DFT results

Calculations on NiRh2YB in P4/mmm ([100] axis strained uniaxially by +2%) with PET-MAD-S 1.6 (machine-learned potential) yield a volume of 14.2 Å³ per atom.
With HSEsol+SOC, we obtain for Ni3Ti5 in P4/mmm a volume of 13.8 Å³ per atom.